Computed values

Within HSE06, the (10-11) surface of hexagonal FeGe (P6/mmm) (4.8 Å film) is found to have a magnetic moment of 1.12 μB/atom.
Within HSE06, the (100) surface of CoAu3Cu2Sn6 (C2/m) (13.0 Å film) is found to have a work function of 4.68 eV.
Within r²SCAN+rVV10, TiVMn2S8 (P-1) is found to have a formation energy of -1.10 eV/atom.
Zr substituting for Hf in HfVMn4 (F-43m) (1 in 4) was studied in PBEsol, where its lattice constant a equals 6.704 Å, its mean distance from the doped site to its 16 nearest neighbours equals 2.819 Å and its change in volume per atom equals 0.264 %.
Within r2SCAN, a (100) film of Hf3Al2 (about 11 Å thick) is found to have a calculated band gap of 0.00 eV.
Within HISS, the (10-10) surface of Y3ZnGa3Ge2 (P-62m) (6.1 Å film) is found to have a work function of 2.99 eV.
Ta2O5 (Pbam) was studied in PBEsol, where its electron effective mass equals 0.69 m_e.
A Li<sub>Ni</sub> center in hexagonal ZrNiAuAl (P-6m2) (1 in 8) was studied in MACE-MPA-0 (machine-learned potential), where its substitution energy equals 0.79 eV.
Within PBEsol, a Sc<sub>W</sub> center in a sheet of tungsten diselenide (14.3% Sc) is found to have a work function of 5.25 eV.
Within PBEsol, hexagonal TiNiGa(10-10) (P-62m) (11.6 Å film) is found to have a surface energy of 2.41 J/m2.
Within r2SCAN, tetragonal Sc<sub>3</sub>SnO(100) (P4/mbm) (9.2 Å film) is found to have a work function of 2.66 eV.
hexagonal CoPt<sub>5</sub> (P-62m) was studied in HSE06, where its magnetic moment equals 0.77 μB/atom.